* CH₃CH₂I* → CH₂CH₂I* + H* step on ruthenium(0001) carrying 3.1 preadsorbed N,N'-dimethylacetamidinate (Me-amd) ligands per nm², 1.59 nm² cell, Me-amd: N,N'-dimethylacetamidinate: rev-vdW-DF2 (remark: this method missed its lab check on clean surfaces' barriers; any barrier to entering the layer is left out; only an estimate, as no saddle converged; a reactant or product has no intact minimum; further bonds break past the saddle) E_a,app (from the gas-phase reactant) 0.14 eV
* elementary step TaF₅* → TaF₄* + F* on Al₃Ta(110) (Al termination) with CH₃CH(CH₂)CH₃ pre-adsorbed at 3.6 per nm², surface cell area 1.4 nm²: rev-vdW-DF2 (remark: this method missed its lab check on clean surfaces' barriers; the layer rearranges into a higher form than its reference, and a lower one may exist; any barrier to entering the layer is left out) E_a,app (from the gas-phase reactant) -1.07 eV